## a-Si0.87Ba0.13O0.66N0.807
r2SCAN with HSE06's shift results
remark: a learned potential made the glass
theoretical Tauc bandgap Eg: 4.61 eV
n(633 nm): 1.829

## amorphous Zr49Ti26Si18Y7 oxide
r2SCAN with HSE06's shift results
remark: a learned potential made the glass
theoretical Tauc bandgap Eg: 4.46 eV
n(633 nm): 2.101

## a-(Al2O3)0.265(Y2O3)0.25(SiO2)0.485
r2SCAN with HSE06's shift results
remark: a learned potential made the glass
theoretical Tauc bandgap Eg: 6.19 eV
n(633 nm): 1.736

## a-Ge13Sb9Te71Se7
r2SCAN with HSE06's shift results
remark: a learned potential made the glass; this method failed a lab check: Tauc gap, between like materials
theoretical Tauc bandgap Eg: 0.666 eV

## a-(ZrO2)0.611(Al2O3)0.257(Ta2O5)0.132
r2SCAN with HSE06's shift results
remark: a learned potential made the glass
theoretical Tauc bandgap Eg: 5.05 eV
n(633 nm): 2.011

## a-(ZrO2)0.919(Sc2O3)0.054(Ta2O5)0.027
r2SCAN with HSE06's shift results
remark: a learned potential made the glass
theoretical Tauc bandgap Eg: 5.00 eV
n(633 nm): 2.193

## a-Zr0.69Hf0.31O0.898N0.735
r2SCAN with HSE06's shift results
remark: a learned potential made the glass
theoretical Tauc bandgap Eg: 3.01 eV
n(633 nm): 2.544

## a-(SnO2)0.671(Al2O3)0.22(GeO2)0.11
r2SCAN with HSE06's shift results
remark: a learned potential made the glass
theoretical Tauc bandgap Eg: 2.92 eV
n(633 nm): 1.924

## a-(GeO2)0.66(WO3)0.216(TiO2)0.093(Bi2O3)0.031
r2SCAN with HSE06's shift results
remark: a learned potential made the glass
theoretical Tauc bandgap Eg: 4.49 eV
n(633 nm): 1.750

## amorphous Ta68Zr22Sc10 oxide
r2SCAN with HSE06's shift results
remark: a learned potential made the glass
theoretical Tauc bandgap Eg: 4.73 eV
n(633 nm): 2.134

## amorphous Sb25As18Ge12Se45
r2SCAN with HSE06's shift results
remark: a learned potential made the glass; this method failed a lab check: Tauc gap, between like materials
theoretical Tauc bandgap Eg: 1.00 eV

## amorphous Si71Sr16Y13 oxide
r2SCAN with HSE06's shift results
remark: a learned potential made the glass
theoretical Tauc bandgap Eg: 6.66 eV
n(633 nm): 1.596

## a-(ZrO2)0.857(La2O3)0.143
r2SCAN with HSE06's shift results
remark: a learned potential made the glass
theoretical Tauc bandgap Eg: 5.14 eV
n(633 nm): 2.143

## a-(SiO2)0.763(GeO2)0.161(Al2O3)0.075
r2SCAN with HSE06's shift results
remark: a learned potential made the glass
theoretical Tauc bandgap Eg: 5.73 eV
n(633 nm): 1.498

## a-Hf0.62La0.22Zr0.16O0.849N0.694
r2SCAN with HSE06's shift results
remark: a learned potential made the glass
theoretical Tauc bandgap Eg: 3.23 eV
n(633 nm): 2.430

## amorphous Ge45As22Se33
r2SCAN with HSE06's shift results
remark: a learned potential made the glass; this method failed a lab check: Tauc gap, between like materials
theoretical Tauc bandgap Eg: 0.624 eV